{"formula": "diffusion of the As interstitial or interstitialcy along the Σ7 (321)[-111] symmetric tilt grain boundary in diamond-cubic Si", "case": "charge 0", "xc": "DFT (r2SCAN)", "remark": "not checked against measurements", "energy of segregation of the defect from the Si bulk (negative when exothermic) [eV]": -3.52}
{"formula": "RuH2(PF3)4 adsorbed on the Ru(0001) surface", "xc": "rev-vdW-DF2", "remark": "this method missed its lab check on binding energies; an adsorbed state has a lower form, perhaps behind a barrier; some starts fell apart, so it may be short-lived", "harmonic Gibbs free energy of adsorption at 10 Pa and 200 °C [eV]": 0.75, "harmonic Gibbs free energy of adsorption at 10 Pa and 300 °C [eV]": 1.04, "harmonic Gibbs free energy of adsorption at 10 Pa and 400 °C [eV]": 1.33}
{"formula": "4H-SiC(0001), with one H on each top Si atom", "case": "etch step (*C)3SiH + HF(g) + H2O(g) → (*C)3SiF + H2(g) + H2O(g) (HF replacing H, with H2O as the proton's relay), 0.98 nm² cell", "xc": "HSE06-D3(BJ)//r2SCAN+rVV10", "remark": "r2SCAN+rVV10 missed its lab check on barriers; on the hexagonally stacked one of this polytype's two terraces", "barrier height ΔE‡ above the adsorbed pre-reaction complex [eV]": 1.51, "energy of the transition state with respect to the infinitely separated reactants [eV]": 0.87, "reverse activation barrier with respect to the adsorbed final state [eV]": 2.32}
{"formula": "tetragonal (P42/nmc) ZrO2 with Ce on 6.25% of the cation sites, with the dopants filling adjacent cation planes in turn, normal to the polar phase's c axis", "case": "stress-free, Zr30Ce2O64 cell", "xc": "hybrid DFT (HSE06)", "remark": "the same calculation in r2SCAN+rVV10 missed its lab check", "average low-frequency dielectric constant at constant strain": 52.0, "minimum principal static dielectric constant (clamped, constant strain)": 19.3, "intermediate principal clamped static permittivity ε^S": 67.5, "highest principal static k value at fixed strain": 69.3}
{"formula": "breakdown of Mo(C2H5)Br3 already adsorbed on molybdenum (110) into MoBr3* and C2H5*", "xc": "optB88-vdW//rev-vdW-DF2", "remark": "the same calculation in rev-vdW-DF2 missed its lab check; a lower path, on which other bonds change too, may exist; no saddle was found on the path; a reactant or product has no intact minimum; further bonds break past the saddle", "maximum energy along the proposed reaction path, relative to the adsorbed reactant [eV]": 0.47}
{"formula": "InGaZnO4 (amorphous, low density, 5.53 g/cm³)", "case": "metal atom (of those within 4 Å) whose 1s level changes most at interstitial H (charge +1)", "xc": "r2SCAN ΔSCF", "remark": "not checked against measurements; a learned potential made the glass; some sites include a lasting rearrangement of the glass", "1σ spread of the Ga 2p core-level binding-energy shift over 10 sites where that atom is Ga [eV]": 0.29, "1σ spread of the In 3d core-level binding-energy shift over 11 sites where that atom is In [eV]": 0.32}
{"formula": "polar orthorhombic (Pca21) Hf0.5Zr0.5O2 with Sc on 6.25% of the cation sites and compensating vacancies on 1.56% of the O sites", "case": "clamped to the polar phase's (001) plane at +1% biaxial strain, in its own lowest orientation, one quasi-random Hf15Zr15Sc2O63 cell", "xc": "DFT (LDA)", "remark": "not checked against measurements", "short lattice constant of the pseudocubic cell [Å]": 4.968, "second-longest pseudocubic lattice parameter [Å]": 5.046, "longest pseudocubic lattice constant [Å]": 5.239}
{"formula": "the reaction NH* → H* + N* on Al-terminated γ-TiAl(110)", "xc": "rev-vdW-DF2", "transition-state N–H bond length for the bond being broken [Å]": 1.46, "absolute value of the transition-state imaginary frequency, frozen slab [1/cm]": 1328, "Bader charge on the adsorbate in the transition state (net) [e]": -2.13, "ZPE correction to Ea,fwd [eV]": -0.17}
{"formula": "reactant complex of the gas-phase reaction Si(CH3)3(N(CH3)2) + B(OH)(OSiH3)2 → Si(CH3)3(OB(OSiH3)2) + HN(CH3)2", "case": "singlet; second reactant: a molecular model of boron's hydroxyl; surface modeled: silica", "xc": "ωB97M-V//ωB97X-D3(BJ)", "remark": "not checked against measurements", "298 K enthalpy referenced to the isolated reactants [kJ/mol]": -41.3}
{"formula": "P42/nmc-phase ZrO2 whose cation sites are 9.38% Pb and whose O sites are 4.69% vacant, the vacancies compensating the dopant", "case": "stress-free, one quasi-random Zr29Pb3O61 cell", "xc": "r2SCAN+rVV10", "remark": "not checked against measurements; the tetragonal cell is distorted, and is tetragonal only on average", "short lattice constant of the pseudocubic cell [Å]": 5.133, "second-longest pseudocubic lattice parameter [Å]": 5.135, "longest pseudocubic lattice constant [Å]": 5.198}
{"formula": "α-quartz silicon(IV) oxide", "sg": "P3_221", "case": "B substitutional on Si complexed with a missing O atom, net spin 0 μB at charge +1 and 1 μB at charge 0, in a metastable form at charge 0", "xc": "DFT (r2SCAN)", "remark": "this method missed its lab check", "trap level Et − Ev (0/+) [eV]": 4.27, "donor ionization energy (0/+) [eV]": 2.34}
{"formula": "the gas-phase dissociation ZrCl3(NC4H8)⁺ → ZrCl3 + NC4H8⁺ (rearranged)", "case": "ligand: pyrrolidino", "xc": "ωB97M-V//ωB97X-D3(BJ)", "remark": "not checked against measurements", "dissociation energy at 0 K [eV]": 0.74}
{"formula": "gas-phase dissociation GaMe⁺ → Ga⁺ + CH3", "xc": "ωB97M-V//ωB97X-D3(BJ)", "remark": "not checked against measurements", "dissociation energy at 0 K [eV]": 0.77}
{"formula": "cubic dysprosium sesquioxide", "case": "Ge substitutional on Dy, on the 8a site with 6 O neighbours at a mean 2.28 Å", "xc": "r2SCAN with HSE06 band edges", "remark": "this method missed its lab check", "maximum stable charge state, q_max [e]": 1, "lower end of the stable charge-state range [e]": -1}
{"formula": "gas-phase electron-impact dissociative ionization e + AlFCl2 → AlCl2⁺ + F + 2e", "xc": "r2SCAN-D4//ωB97X-D3(BJ)", "remark": "not checked against measurements", "0 K thermochemical limit for the reaction [eV]": 14.42}
{"formula": "an isolated pair of neutral Sr and Lu atoms", "case": "lowest electronic state found, relative to the separate atoms", "xc": "scalar-relativistic MP2", "remark": "not checked against measurements", "pair interaction energy at an interatomic distance of 1.8 Å [eV]": 10.62, "pair interaction energy at an interatomic distance of 2 Å [eV]": 5.768}
{"formula": "the aqueous cleavage of the Si-N bond of Si(OH)3-NHSiF3 (a cluster model of silicon nitride) by water", "case": "3 further explicit waters, in pure water, associative path", "xc": "ωB97M-V/C-PCM//B3LYP-D4", "remark": "this method missed its lab check", "reactant-complex free energy at 25 °C, referenced to the free reactants [kJ/mol]": 12.4, "ΔG(separated reactants → intermediate adduct) at 25 °C [kJ/mol]": 88.0, "ΔG‡ of the second TS (Si–N scission with H transfer, 25 °C) measured from the separated reactants [kJ/mol]": 94.4, "Gibbs free energy of the product complex relative to the separated reactants at 25 °C [kJ/mol]": -11.0}
{"formula": "thermal ALD of CuAl2 on Al-terminated θ-CuAl2(001) from [CuI]3, then AlH(CH3)2", "case": "doses: 10 Pa for 2 s then 100 Pa for 10 s, with 5 s purges", "xc": "a mean-field microkinetic model on rev-vdW-DF2 (worse than guessing on published processes)", "remark": "this model missed its lab check; growth from the precursor alone may be false; saturation is unsure, as dense layers rebuild the surface; unlimited, CVD-like growth from an endless supply of gas, off the film's composition, with solid C favoured; the co-reactant alone keeps depositing its own metal", "net growth per cycle of aluminum at a deposition temperature of 300 °C [atoms/nm²]": 2.5e+06, "net growth per cycle of copper at a deposition temperature of 300 °C [atoms/nm²]": 43, "net growth per cycle of aluminum at a deposition temperature of 400 °C [atoms/nm²]": 4.2e+06, "net growth per cycle of copper at a deposition temperature of 400 °C [atoms/nm²]": 460}
{"formula": "reaction of gaseous Ru(CO)5 with 6 Al(CH3)3(g) to give solid RuAl6, 5 CO(g) and 18 CH3(g)", "xc": "ωB97M-V with measured sublimation enthalpies and rev-vdW-DF2's formation energy of the solid", "remark": "this method missed its lab check", "reaction enthalpy at 298 K [eV]": 31.10}
{"formula": "reaction Al(C2H5)2(Cp)* → Al(C2H5)(Cp)* + C2H5* on Al/Ir-terminated IrAl(110)", "xc": "r2SCAN+rVV10//rev-vdW-DF2", "remark": "the same calculation in rev-vdW-DF2 missed its lab check", "energy barrier for the surface reaction from the adsorbed initial state [eV]": 0.45, "Ea,app (from the gas-phase reactant) [eV]": -3.44}
{"formula": "dissociation of adsorbed CHCCHCO into adsorbed CHCCHC and O on Rh(111)", "xc": "RPBE//rev-vdW-DF2", "remark": "not checked against measurements", "ΔEr (each adsorbed species calculated separately) [eV]": 0.24}
{"formula": "reaction acac* → CH3C(CH)O* + CH3CO* on Ir(111)", "case": "acac: acetylacetonate", "xc": "RPBE//rev-vdW-DF2", "energy barrier for the surface reaction from the adsorbed initial state [eV]": 0.36}
{"formula": "6-layer stack of H-MoTe2 in AbA BcB CaC AbA BcB CaC stacking", "case": "sites lettered from the bottom, anions in capitals", "xc": "r2SCAN+rVV10", "fixed lattice constant (a = a_monolayer) [Å]": 3.536}
{"formula": "zinc-blende GaAs", "sg": "F-43m", "case": "B on As's site, charge -2, atom: B with 4 Ga at 2.08 Å, part of the defect", "xc": "r2SCAN ΔSCF", "remark": "such values missed their lab check, which had only other elements; one k-point can split like atoms by about 0.3 eV", "B 1s XPS chemical shift vs. B on the Ga site (q = 0) [eV]": -3.26, "initial-state contribution to the B 1s core-level shift relative to substitutional B on the Ga site in charge state 0 [eV]": -3.14, "final-state relaxation contribution to the B 1s BE shift (reference: B on the Ga sublattice at charge 0) [eV]": -0.12}
{"formula": "rutile SnO2", "sg": "P42/mnm", "case": "vacancy of Sn, charge -3, spin 1/2, about C1 symmetry, nucleus: Sn with 6 O at 1.93 to 2.12 Å, 2.1 Å from the atom with the most spin", "xc": "PBEsol on HSE06 geometries", "∫(ρ↑ − ρ↓) dV over the atom's Voronoi cell [electrons]": -0.005}
{"formula": "aqueous [Al(C3H7NO2)(OH)(H2O)4]²⁺", "case": "octahedral, singlet, ligand bound by 1 carboxyl O, protonated at amine N; ligand, in any protonation state: β-alaninate", "xc": "ωB97M-V/SMD//B3LYP-D4 with no outer waters", "Al charge in Knizia's intrinsic atomic orbital scheme [e]": 1.49, "intrinsic atomic orbital charge on the β-alaninate ligand [e]": 0.29, "IAO charge per coordinated H2O (avg.) [e]": 0.19, "net charge of the coordinated OH group in the intrinsic atomic orbital basis [e]": -0.55, "q_IAO(most positive H) [e]": 0.452}
{"formula": "OH-terminated amorphous HfO2 (6.7 OH nm⁻²)", "case": "C atom (bonded to H, C and N; 1.1 Å below the adsorbate-free surface's top heavy atom) of intact adsorbed imidazole, coverage 0.84 per nm²", "xc": "PBEsol ΔSCF on r2SCAN+rVV10 geometries", "remark": "not checked against measurements; one small patch, and a learned potential made the glass", "core-level C 1s binding-energy shift (relative to C bonded to H, C and N in gaseous imidazole, 1.37 and 1.37 Å from its heavy neighbours) [eV]": -0.80}
{"formula": "bare TiN(100)", "case": "C atom (bonded to H, O and C, and to Ti of the surface) of intact adsorbed butanal, coverage 0.86 per nm²", "xc": "r2SCAN ΔSCF on r2SCAN+rVV10 geometries", "remark": "not checked against measurements", "core-level C 1s binding-energy shift (relative to C bonded to H, O and C in gaseous butanal, after adding the adsorbate-free surface's work function) [eV]": -6.42, "initial-state part of the C 1s shift (relative to C bonded to H, O and C in gaseous butanal, after adding the adsorbate-free surface's work function) [eV]": -2.81, "final-state (screening) part of the C 1s shift (relative to C bonded to H, O and C in gaseous butanal, after adding the adsorbate-free surface's work function) [eV]": -3.61}
{"formula": "gaseous TaH2F3⁺", "case": "doublet, rearranged, cation of: trifluorodihydridotantalum", "xc": "ωB97X-D3(BJ)", "Ta-H distance (min.) [Å]": 2.279, "Ta-F distance (min.) [Å]": 1.811}
{"formula": "cubic AlMo3", "sg": "Pm-3n", "case": "Si substitutional on Al", "xc": "PBEsol + defect scattering theory", "remark": "not checked against measurements", "Δρ0/c in the dilute limit [μΩ cm per at.%]": 1.02}
{"formula": "non-crystalline In–Ga–Zn oxide with [In]:[Ga]:[Zn] = 10:1:1", "case": "defect-free", "xc": "DFT (r2SCAN)", "remark": "such values missed their lab check; a learned potential made the glass", "mean size of the quadrupole coupling C_Q of ⁶⁷Zn (highest of 4 quenched samples) [MHz]": 26.0, "scatter (1σ) of the mean size of the quadrupole coupling C_Q of ⁶⁷Zn (over 4 quenched samples) [MHz]": 4.4, "mean size of the quadrupole coupling C_Q of ⁷¹Ga (mean over 4 quenched samples) [MHz]": 13.8, "mean size of the quadrupole coupling C_Q of ⁷¹Ga (lowest of 4 quenched samples) [MHz]": 11.9, "mean size of the quadrupole coupling C_Q of ⁷¹Ga (highest of 4 quenched samples) [MHz]": 17.0, "scatter (1σ) of the mean size of the quadrupole coupling C_Q of ⁷¹Ga (over 4 quenched samples) [MHz]": 2.3}
{"formula": "reaction TiCpCl3* + Si* → TiCpCl2* + SiCl* on Si-terminated C49-TiSi2(021) (axes a < c < b)", "xc": "harmonic transition-state theory on RPBE//rev-vdW-DF2", "remark": "a lower path, on which other bonds change too, may exist; the barrier may be too low, as DFT didn't follow the whole path", "log₁₀(k1/s⁻¹), forward step, per site with θ = 1 for each adsorbed reactant, T = 200 °C": 6.5, "log₁₀(k1/s⁻¹), forward step, per site with θ = 1 for each adsorbed reactant, T = 300 °C": 7.3, "log₁₀(k1/s⁻¹), forward step, per site with θ = 1 for each adsorbed reactant, T = 400 °C": 7.9}